Simulation summary

crystal  symmetry  system  method  remark  result
LaRu₂As₂  I4/mmm  -  PET-OMAD-S (machine-learned potential)  -  modulus of rigidity (Hill average) 58.98 GPa; E_Hill 151.6 GPa; C11 225.8 GPa; C12 113.8 GPa; C13 73.22 GPa; C33 137.2 GPa
Ti4Ir3PtGe4  P-43m  -  HSE06  -  computed band-gap energy 0.00 eV
Na2Li2SnO4  C2/m  -  PBEsol  -  computed direct gap Eg,dir 2.199 eV
Nb₇W  I4/mmm  -  PET-MAD-S 1.6 (machine-learned potential)  -  E_form -0.01 eV/atom
LaIrZn  P6̄m2  uniaxial strain ε = +2.4% along [11̄00]  r2SCAN+SOC  -  density of states N(E) averaged over approximately EF ± 0.2 eV 0.473 states/eV per atom; average vF 3.949 10⁵ m/s; total energy per atom referenced to zero strain -0.466 meV atom⁻¹; stress along the uniaxial loading direction (positive for tension) -0.472 GPa
LiLaS₂  I4₁/amd  -  PBEsol  without LO-TO splitting  highest optical phonon frequency at Γ 253 cm-1
CoNi₇  Fm3̄m  -  HSE06  doubtful  minimum optical phonon frequency ω_min at the Γ point (imaginary modes negative) 158.6 cm-1
CoCuSn₄  P4/mmm  -  PBEsol  -  compression modulus 89 GPa
Mg₃BN₃  P4/mmm  pressurized to 16 GPa  r²SCAN  -  minimum optical phonon frequency ω_min at the Γ point (imaginary modes negative) 148.0 cm-1
MgPb2SnS4  P2/m  +1.2% uniaxial strain along [100]  r²SCAN  -  total energy per atom referenced to zero strain 0.643 meV atom⁻¹; stress along the uniaxial loading direction (positive for tension) 0.755 GPa
LaScPt₂Zn  I4̄m2  +3% (001) biaxial strain  r²SCAN  -  out-of-plane strain normal to (001) -3.232 %
MgTlO₆I  P312  -  PBEsol  -  minimum optical phonon frequency ω_min at the Γ point (imaginary modes negative) 91.34 cm-1